First-principles data

| formula | symmetry | system | theory | remark | result |
|---|---|---|---|---|---|
| MgMoRuIr | F-43m | same cell size and shape as MgTaRuIr | LDA | without LO-TO splitting | highest phonon wavenumber at q = 0 (without LO–TO splitting) 328 cm-1 |
| HfTiNbN3 | I4mm | at 3 GPa | LDA | - | electronic DOS in a window of about ±0.2 eV centered on the Fermi energy 0.335 states/eV per atom |
| MgZnSeS | P1 | - | PET-MAD-S 1.6 (machine-learned potential) | - | frequency of the lowest Γ-point optical mode (negative values denote imaginary frequencies) 61.17 cm-1 |
| germanium(IV) sulfide | Pa-3 | - | LDA | - | electronic DOS in a window of about ±0.4 eV centered on the Fermi energy 0.415 states/eV per atom |